DFT results

Formula & Space group & Theory & Remark & Result \\
\hline
I-4 Ti3Ge(100) on Fm-3m Cu(100), fit 2 & - & r2SCAN+rVV10 & - & work of separation 3.23 J/m²; shortest distance across 2.41 Å; contact potential -0.743 eV \\
Fd-3m ScNi2(110) on F-43m ZnS(110) & - & r2SCAN+rVV10 with HSE06 band edges & this method failed a lab check: a barrier's change between two metals on one substrate & electron barrier 1.13 eV; hole barrier 2.27 eV \\
Pt (110) [Fm$\bar{3}$m] on a Ti$_{2}$O$_{3}$ (01$\bar{1}$2) [R$\bar{3}$c] substrate, coincidence cell 2 & - & r2SCAN+rVV10 & - & work of separation 2.81 J/m²; shortest distance across 2.17 Å; contact potential 2.64 eV \\
PtS$_{2}$/Mo$_{0.25}$W$_{0.75}$Se$_{2}$ bilayer & - & HSE06 with r2SCAN's spin-orbit shift & - & calculated lower sheet's gap 1.74 eV; calculated upper sheet's gap 2.62 eV \\
ZrGeTe$_{4}$ (010) [Cmc2$_{1}$] on a Si (100) [Fd$\bar{3}$m] substrate, coincidence cell 2 & - & r2SCAN+rVV10 & - & work of separation 1.17 J/m²; shortest distance across 2.53 Å \\
TaYN$_{2}$(0 1 1) & #62 & r2SCAN & - & work function 2.42 eV \\
film of ZnO (11$\bar{2}$0) [P6$_{3}$mc] on AlGaAs$_{2}$ (112) [P$\bar{4}$m2] [zincblende (110)] & - & r2SCAN+rVV10 with HSE06 band edges & - & valence offset (film less substrate) -1.41 eV; conduction offset (film less substrate) -0.637 eV \\
NbAu$_{2}$ (11$\bar{2}$0) [P6/mmm] on a Co$_{2}$B (101) [I4/mcm] substrate & - & r2SCAN+rVV10 & - & work of separation 3.84 J/m²; shortest distance across 2.35 Å; contact potential 0.728 eV \\
C2/m MgMoO4(110) on F-43m GaAs(110) & - & r2SCAN+rVV10 with HSE06 band edges & - & valence offset (film less substrate) -3.12 eV; conduction offset (film less substrate) 0.692 eV \\
CuTa$_{2}$ & #140 & r2SCAN+rVV10 & - & density 14.99 g/cm³; energy above competing phases 29 meV/atom; cohesive energy 6.91 eV/atom; states at Fermi level 0.61 per eV per atom \\
MoSTe/BiITe bilayer & - & r2SCAN+rVV10 & - & binding energy 14.3 meV/Å²; spacing 3.84 Å; interface dipole -0.0781 eV \\
Cu (111) [Fm$\bar{3}$m] on a CuCrO$_{2}$ (1$\bar{1}$02) [R$\bar{3}$m] substrate & - & r2SCAN+rVV10 & this method failed a lab check: work of separation & work of separation 1.48 J/m² \\
Al$_{16}$Pd$_{7}$Sc$_{6}$ & #225 & r2SCAN & the magnetic order is undecided & magnetic moment 0.12 μB/atom \\
Sc3Hf5N8 & R-3m & r2SCAN & - & volume 11.5 Å³/atom \\
monolayer SnSe on ZrN(100) & - & r2SCAN+rVV10 & the sheet didn't stay whole & unrelaxed work of separation 1.35 J/m²; spacing 2.89 Å; work function of the contact 2.25 eV; change of vacuum level on adding the sheet 1.23 eV \\
film of RbNdO$_{2}$ (10$\bar{1}$4) [R$\bar{3}$m] on GaAs (110) [F$\bar{4}$3m] & - & r2SCAN+rVV10 with HSE06 band edges & 4f levels left out & valence offset (film less substrate) -1.88 eV; conduction offset (film less substrate) 1.60 eV \\
Fd-3m Si(111) on P-3m1 SrMg2As2(0001) & - & r2SCAN+rVV10 & - & shortest distance across 2.44 Å \\
film of CuAlTe$_{2}$ (110) [I$\bar{4}$2d] on SrN$_{6}$ (011) [Fddd] & - & r2SCAN+rVV10 with HSE06 band edges & - & valence offset (film less substrate) 2.76 eV; conduction offset (film less substrate) -0.0441 eV \\
Ni$_{2}$MgSbO$_{6}$ & #146 & r2SCAN+rVV10 & - & formation energy -1.72 eV/atom \\
Na$_{3}$As (10$\bar{1}$1) [P6$_{3}$/mmc] on a CaZn$_{2}$As$_{2}$ (10$\bar{1}$1) [P$\bar{3}$m1] substrate & - & r2SCAN+rVV10 & - & work of separation 0.739 J/m²; shortest distance across 2.48 Å; interface dipole -1.68 eV \\
Ag (110) [Fm$\bar{3}$m] on a Mn$_{5}$Ge$_{3}$ (10$\bar{1}$0) [P6$_{3}$/mcm] substrate & - & r2SCAN+rVV10 & - & work of separation 2.22 J/m²; shortest distance across 2.59 Å; contact potential -0.609 eV \\
Ta (110) deposited on polar orthorhombic hafnia-type HfO$_{2}$ (210) & - & r2SCAN+rVV10 & - & spacing 1.38 Å \\
PtTeSe on ZrSeS & - & r2SCAN+rVV10 & - & binding energy 14.1 meV/Å²; spacing 3.33 Å; interface dipole -0.0220 eV \\
I-42d CuGaTe2(110) on P4mm BaTiO3(100) & - & r2SCAN+rVV10 & - & work of separation 0.475 J/m²; shortest distance across 1.86 Å; interface dipole 0.0592 eV \\
Tl (0001) [P6$_{3}$/mmc] on a CdTe (110) [F$\bar{4}$3m] substrate, coincidence cell 3 & - & r2SCAN+rVV10 & this method failed a lab check: work of separation & work of separation 0.438 J/m² \\
lithium chloride (100) with a cesium hexachloroplatinate (100) overlayer & - & r2SCAN+rVV10 & - & work of separation 0.154 J/m²; shortest distance across 2.65 Å; interface dipole -0.492 eV \\
ordered In$_{0.75}$Ga$_{0.25}$N & #8 & HSE06 & - & calculated least direct gap 1.01 eV; calculated band gap with spin-orbit coupling 1.01 eV \\
a-Al$_{2}$O$_{3}$–Al$_{3}$Cu interface & - & r2SCAN & a learned potential made the glass & work function of the parted electrode 4.19 eV; unrelaxed work of separation 1.64 J/m² \\
phosphorene/HfS$_{3}$ bilayer & - & r2SCAN+rVV10 with HSE06 band edges & this method failed a lab check: barrier for holes & hole barrier from the lower sheet into the upper -1.20 eV \\
F-43m ZnS(110) on Fd-3m Gd2Sn2O7(110) & - & r2SCAN+rVV10 & - & work of separation 0.842 J/m²; shortest distance across 1.99 Å; interface dipole 1.28 eV \\
Re (10$\bar{1}$1) [P6$_{3}$/mmc] on a ZrSiO$_{4}$ (110) [I4$_{1}$/amd] substrate & - & r2SCAN+rVV10 & this method failed a lab check: work of separation & work of separation 1.74 J/m² \\
FeRh (100) [Pm$\bar{3}$m] on a TiO$_{2}$ (100) [P4$_{2}$/mnm] substrate & - & r2SCAN+rVV10 & - & shortest distance across 1.97 Å; interface dipole -1.78 eV \\